DFT results

formula & space group & theory & result \\
\hline
ScPd3Ga3 & R-3 & DFT (r2SCAN) & ⟨V_Bader⟩(Sc) 10.8 Å3; ⟨V_Bader⟩(Pd) 19.5 Å3; ⟨V_Bader⟩(Ga) 15.4 Å3 \\
NaAg2InF8 & I422 & DFT (r2SCAN) & ⟨V_Bader⟩(Na) 8.0 Å3; ⟨V_Bader⟩(Ag) 15.4 Å3; ⟨V_Bader⟩(In) 10.8 Å3; ⟨V_Bader⟩(F) 13.1 Å3 \\
Rb₂TiF₈ & No. 12 & DFT (r2SCAN) & ⟨V_Bader⟩(Rb) 27.5 Å3; ⟨V_Bader⟩(Ti) 6.4 Å3; ⟨V_Bader⟩(F) 16.1 Å3 \\
Zr₂WZn & No. 123 & DFT (r2SCAN) & ⟨V_Bader⟩(Zr) 15.3 Å3; ⟨V_Bader⟩(W) 24.2 Å3; ⟨V_Bader⟩(Zn) 20.1 Å3 \\
NbPd₉In₂ & No. 123 & DFT (r2SCAN) & ⟨V_Bader⟩(Nb) 12.6 Å3; ⟨V_Bader⟩(Pd) 16.3 Å3; ⟨V_Bader⟩(In) 14.8 Å3 \\
MgPd5Au6 & Immm & DFT (r2SCAN) & ⟨V_Bader⟩(Mg) 5.4 Å3; ⟨V_Bader⟩(Pd) 15.8 Å3; ⟨V_Bader⟩(Au) 18.5 Å3 \\
LaRuCuGa₂ & No. 129 & DFT (r2SCAN) & ⟨V_Bader⟩(La) 21.6 Å3; ⟨V_Bader⟩(Ru) 19.6 Å3; ⟨V_Bader⟩(Cu) 17.8 Å3; ⟨V_Bader⟩(Ga) 17.2 Å3 \\
Cu3Nb(PO4)4 & Pm & DFT (r2SCAN) & ⟨V_Bader⟩(Cu) 10.5 Å3; ⟨V_Bader⟩(Nb) 9.7 Å3; ⟨V_Bader⟩(P) 2.8 Å3; ⟨V_Bader⟩(O) 15.3 Å3 \\
C₁₀H₁₆N₁₀OS₂ & No. 2 & r2SCAN+rVV10 & ⟨V_Bader⟩(C) 8.8 Å3; ⟨V_Bader⟩(H) 4.1 Å3; ⟨V_Bader⟩(O) 19.4 Å3; ⟨V_Bader⟩(N) 14.6 Å3; ⟨V_Bader⟩(S) 30.4 Å3 \\
SrTaO3 & P4/mbm & DFT (r2SCAN) & ⟨V_Bader⟩(Sr) 16.3 Å3; ⟨V_Bader⟩(Ta) 9.9 Å3; ⟨V_Bader⟩(O) 13.0 Å3 \\
MgZr₃P₄ & No. 13 & DFT (r2SCAN) & ⟨V_Bader⟩(Mg) 5.6 Å3; ⟨V_Bader⟩(Zr) 13.6 Å3; ⟨V_Bader⟩(P) 25.7 Å3 \\
LaYTe₆ & No. 38 & r2SCAN+rVV10 & ⟨V_Bader⟩(La) 22.0 Å3; ⟨V_Bader⟩(Y) 16.4 Å3; ⟨V_Bader⟩(Te) 35.1 Å3 \\
ordered Ta₁.₅Nb₀.₅Co & No. 42 & DFT (r2SCAN) & ⟨V_Bader⟩(Ta) 16.1 Å3; ⟨V_Bader⟩(Nb) 15.1 Å3; ⟨V_Bader⟩(Co) 14.2 Å3 \\
Sr₂Ag₅Ga₅ & No. 47 & DFT (r2SCAN) & ⟨V_Bader⟩(Sr) 19.1 Å3; ⟨V_Bader⟩(Ag) 20.9 Å3; ⟨V_Bader⟩(Ga) 20.1 Å3 \\
BaSr₈Au₄ & No. 12 & DFT (r2SCAN) & ⟨V_Bader⟩(Ba) 65.2 Å3; ⟨V_Bader⟩(Sr) 33.8 Å3; ⟨V_Bader⟩(Au) 59.4 Å3 \\
TaNb3Se2 & C2/m & DFT (r2SCAN) & ⟨V_Bader⟩(Ta) 17.4 Å3; ⟨V_Bader⟩(Nb) 16.2 Å3; ⟨V_Bader⟩(Se) 23.2 Å3 \\
Ca2CuRuO6 & P21/c & r2SCAN+U & ⟨V_Bader⟩(Ca) 11.0 Å3; ⟨V_Bader⟩(Cu) 8.0 Å3; ⟨V_Bader⟩(Ru) 9.5 Å3; ⟨V_Bader⟩(O) 11.9 Å3 \\
VN₃S₂Br₂ & No. 2 & r2SCAN+rVV10 & ⟨V_Bader⟩(V) 8.3 Å3; ⟨V_Bader⟩(N) 15.2 Å3; ⟨V_Bader⟩(S) 19.0 Å3; ⟨V_Bader⟩(Br) 34.2 Å3 \\
KBa2Al2F11 & I4/mmm & DFT (r2SCAN) & ⟨V_Bader⟩(K) 22.3 Å3; ⟨V_Bader⟩(Ba) 22.1 Å3; ⟨V_Bader⟩(Al) 3.0 Å3; ⟨V_Bader⟩(F) 14.9 Å3 \\
C12H36AlCl3O6S6 & R-3 & r2SCAN+rVV10 & ⟨V_Bader⟩(Al) 3.2 Å3; ⟨V_Bader⟩(H) 6.1 Å3; ⟨V_Bader⟩(C) 11.0 Å3; ⟨V_Bader⟩(O) 15.3 Å3; ⟨V_Bader⟩(S) 16.6 Å3; ⟨V_Bader⟩(Cl) 36.4 Å3 \\
Pt7AlSi2 & I4/mmm & DFT (r2SCAN) & ⟨V_Bader⟩(Pt) 18.8 Å3; ⟨V_Bader⟩(Al) 5.4 Å3; ⟨V_Bader⟩(Si) 7.3 Å3 \\
Sc₃CoC₄ & No. 71 & DFT (r2SCAN) & ⟨V_Bader⟩(Sc) 9.5 Å3; ⟨V_Bader⟩(Co) 12.0 Å3; ⟨V_Bader⟩(C) 12.0 Å3 \\
Ta₄MoS₁₀ & No. 8 & r2SCAN+rVV10 & ⟨V_Bader⟩(Ta) 12.4 Å3; ⟨V_Bader⟩(Mo) 13.1 Å3; ⟨V_Bader⟩(S) 22.6 Å3 \\
K₃Sc₃ZrTe₈ & No. 166 & r2SCAN+rVV10 & ⟨V_Bader⟩(K) 22.5 Å3; ⟨V_Bader⟩(Sc) 11.8 Å3; ⟨V_Bader⟩(Zr) 15.3 Å3; ⟨V_Bader⟩(Te) 47.1 Å3 \\
K₃RhF₆ & No. 12 & DFT (r2SCAN) & ⟨V_Bader⟩(K) 19.7 Å3; ⟨V_Bader⟩(Rh) 11.9 Å3; ⟨V_Bader⟩(F) 15.9 Å3 \\
BaFe₂C₂ & No. 139 & DFT (r2SCAN) & ⟨V_Bader⟩(Ba) 24.2 Å3; ⟨V_Bader⟩(Fe) 9.9 Å3; ⟨V_Bader⟩(C) 13.3 Å3 \\
C20H12N2O2 & P-1 & r2SCAN+rVV10 & ⟨V_Bader⟩(C) 9.6 Å3; ⟨V_Bader⟩(H) 5.9 Å3; ⟨V_Bader⟩(O) 16.6 Å3; ⟨V_Bader⟩(N) 12.7 Å3 \\
CaAg₄In₂ & No. 166 & DFT (r2SCAN) & ⟨V_Bader⟩(Ca) 15.4 Å3; ⟨V_Bader⟩(Ag) 20.9 Å3; ⟨V_Bader⟩(In) 27.0 Å3 \\
C₁₂H₁₄CdN₄O₆ & No. 2 & r2SCAN+rVV10 & ⟨V_Bader⟩(Cd) 15.5 Å3; ⟨V_Bader⟩(C) 8.4 Å3; ⟨V_Bader⟩(O) 17.6 Å3; ⟨V_Bader⟩(N) 14.1 Å3; ⟨V_Bader⟩(H) 4.9 Å3 \\
TlPb2NpO8 & Cmmm & DFT (r2SCAN) & ⟨V_Bader⟩(Tl) 17.0 Å3; ⟨V_Bader⟩(Pb) 15.4 Å3; ⟨V_Bader⟩(Np) 14.2 Å3; ⟨V_Bader⟩(O) 14.4 Å3 \\
ZnGaAsS & No. 160 & DFT (r2SCAN) & ⟨V_Bader⟩(Zn) 14.5 Å3; ⟨V_Bader⟩(Ga) 15.3 Å3; ⟨V_Bader⟩(As) 28.3 Å3; ⟨V_Bader⟩(S) 27.0 Å3 \\
CsBe₂F₅ & No. 213 & DFT (r2SCAN) & ⟨V_Bader⟩(Cs) 37.7 Å3; ⟨V_Bader⟩(Be) 1.3 Å3; ⟨V_Bader⟩(F) 16.5 Å3 \\